Simulation summary

r2SCAN molecular dynamics run on H-terminated Si(111) (one H per surface Si) after addition of 0.9 HCl per nm², recoil ejection of SiCl from the surface, 9.623 eV of recoil energy imparted along the outward normal to the entire SiCl moiety, attached via 3 Si–Si bonds with its Si lying 2.24 Å beneath the topmost atom, 1.15 nm² simulation cell, 0 K, single run finished: maximum atomic displacement in the slab as the SiCl clears the surface = 0.27 Å